First-principles data

| Formula | Symmetry | Case | Method | Remark | Result |
|---|---|---|---|---|---|
| Sc$_3$Al | #221 | - | PBEsol | - | density of states within about 0.4 eV of the Fermi energy 1.270 states/eV per atom |
| Cd$_3$SeTe$_2$ | #15 | - | r2SCAN | - | density of states within about 0.4 eV of the Fermi energy 0.254 states/eV per atom |
| Sn$_6$Ge$_5$Si | #156 | biaxially strained by -2.4% in the (0001) plane | r²SCAN+rVV10 | - | density of states within about 0.4 eV of the Fermi energy 0.186 states/eV per atom |
| Pt3Rh2Al | Cmmm | - | HISS | - | density of states within about 0.4 eV of the Fermi energy 0.667 states/eV per atom |
| V$_3$Se$_4$Te$_2$ | #156 | treated as non-magnetic | LDA | - | density of states within about 0.4 eV of the Fermi energy 0.893 states/eV per atom |
| triclinic Mg4TeSeS10 | P-1, #2 | - | PBEsol+D3(BJ) | - | density of states within about 0.4 eV of the Fermi energy 0.277 states/eV per atom |
| Fe$_{13}$Ge$_3$ | #221 | -1.5% uniaxial deformation along [111] | PBEsol | - | density of states within about 0.4 eV of the Fermi energy 0.980 states/eV per atom; spin polarization near the Fermi level 1.97 %; largest local magnetic moment (spin contribution) 2.463 Bohr magnetons; stress along the uniaxial loading direction (positive for tension) -5.642 GPa |
| Nb$_3$Co$_4$Ge$_2$Si$_2$ | #71 | - | BLYP | - | density of states within about 0.4 eV of the Fermi energy 0.651 states/eV per atom |
| BaCaCu8P4 | C2/m | +1.5% biaxial strain in the (100) plane, other dimensions held | PBEsol | - | density of states within about 0.4 eV of the Fermi energy 0.351 states/eV per atom; strain energy 3.584 meV atom⁻¹; average in-plane normal stress (+ tensile, − compressive) 2.537 GPa |
| Sc$_2$Al$_3$SiGe | #1 | - | PBEsol | - | density of states within about 0.4 eV of the Fermi energy 0.305 states/eV per atom |
| Ta2CrSi2C5 | P3m1 | - | PBEsol | doubtful | density of states within about 0.4 eV of the Fermi energy 0.330 states/eV per atom; spin polarization near the Fermi level 1.03 %; largest local magnetic moment (spin contribution) 1.933 Bohr magnetons |
| Ta$_7$Co$_6$ μ phase | - | - | r2SCAN | - | density of states within about 0.4 eV of the Fermi energy 0.961 states/eV per atom |
| Hf$_3$TiO$_2$ | #12 | at the lattice parameters of Hf$_3$ZrO$_2$ | HSE06 | - | density of states within about 0.4 eV of the Fermi energy 0.278 states/eV per atom |
| Ti$_3$MoAl$_2$ | #65 | biaxially strained by +3% in the (100) plane | r2SCAN | - | density of states within about 0.4 eV of the Fermi energy 0.584 states/eV per atom; strain energy 22.79 meV atom⁻¹; average in-plane normal stress (+ tensile, − compressive) 7.517 GPa |
| Y$_3$Sc$_3$AsSe$_5$ | #8 | at the lattice parameters of Y$_3$Sc$_3$AsS$_5$ | HSE06 | - | density of states within about 0.4 eV of the Fermi energy 0.350 states/eV per atom |
| Sn$_2$Se$_3$Te | #187 | - | rev-vdW-DF2 | - | density of states within about 0.4 eV of the Fermi energy 0.475 states/eV per atom |
| Co2Ru4Ni6Cu3 | C2/m | -2.25% uniaxial strain along [010] | N12 | - | density of states within about 0.4 eV of the Fermi energy 1.241 states/eV per atom; spin polarization near the Fermi level -6.31 %; largest local magnetic moment (spin contribution) 0.584 Bohr magnetons |
| Ag$_2$Cu$_2$O$_3$ | #141 | P = 9 GPa | PBEsol+SOC | doubtful | density of states within about 0.4 eV of the Fermi energy 0.430 states/eV per atom; largest local magnetic moment (spin contribution) 0.112 Bohr magnetons |
| HfNb$_3$In$_2$ | #1 | - | HSE06 | - | density of states within about 0.4 eV of the Fermi energy 0.538 states/eV per atom |
| CaTa$_7$O$_9$ | #123 | - | HSE06 | - | density of states within about 0.4 eV of the Fermi energy 0.142 states/eV per atom; G$_{VRH}$ 127.7 GPa; Young's modulus E in the Hill approximation 325.6 GPa; second-order elastic constant C$_{11}$ 557.0 GPa; second-order elastic constant C$_{12}$ 112.2 GPa; second-order elastic constant C$_{13}$ 108.4 GPa |
| γ-Cu$_9$In$_4$ | - | - | LDA | - | density of states within about 0.4 eV of the Fermi energy 0.190 states/eV per atom |
| Zr$_3$Ta$_5$Si$_8$ | #6 | - | HSE06 | - | density of states within about 0.4 eV of the Fermi energy 0.369 states/eV per atom |
| HT-TiPtGe | - | applied [001]–[100] shear of +4.5% | PBEsol | doubtful: the average over energy may be far from the value at the Fermi level itself, and can even change the other way | density of states within about 0.4 eV of the Fermi energy 0.469 states/eV per atom |
| HfTaNb$_4$B$_8$ | #12 | biaxially strained by +0.75% in the (001) plane | r2SCAN | - | density of states within about 0.4 eV of the Fermi energy 0.241 states/eV per atom; strain energy 2.441 meV atom⁻¹; average in-plane normal stress (+ tensile, − compressive) 4.939 GPa |